As measured, HgS (P3121) has a band gap of 2.0 eV (red form). We ran mBJ on wurtzite HgS (P63mc) and found that its calculated lowest direct bandgap is 0.710 eV. As measured, SrTiO3 (cubic perovskite) has a smallest direct gap of 3.75 eV (Γ-Γ). When orthorhombic SrTiO3 (Amm2, No. 38) is calculated with revPBE, the calculated lowest direct bandgap is 2.553 eV. Experiment gives C (diamond, Fd-3m) a smallest direct gap of 7.12 eV (natural diamond, onset of direct absorption, optical absorption). When hexagonal diamond (C) is calculated with HSE06, the calculated lowest direct bandgap is 6.349 eV. When ZrSiC2 (P63mc) is calculated with mBJ, the calculated lowest direct bandgap is 1.199 eV.